Calculated properties

We ran PBEsol on neutral V_Rb in Rb2PdAgF6 (space group I4/mmm) (30-atom host supercell, chemical potentials taken from the elemental phases) and found that its ΔEf is 3.7 eV. We ran PBE on neutral O_i in CZTSe (Cu2ZnSnSe4) (space group I-42m) (32-atom host supercell, chemical potentials taken from the elemental phases) and found that its ΔEf is -0.1 eV. We ran PBE on neutral Na_Li in NaLiTa2O4 (space group P-3m1) (-0.8% biaxial (0001) strain, 32-atom supercell, elemental reference states) and found that its ΔEf is 1.1 eV. We ran PBEsol on neutral O_i in Nb4WCN4 (space group P3m1) (40-atom host supercell, chemical potentials taken from the elemental phases) and found that its ΔEf is 2.2 eV.